* Cs2Pb2O3 in I41/a, (001) surface: DD-RSH-CAM, as a correction to r2SCAN ionisation energy by DD-RSH-CAM at the most stable face 4.72 eV, electron affinity by DD-RSH-CAM -0.10 eV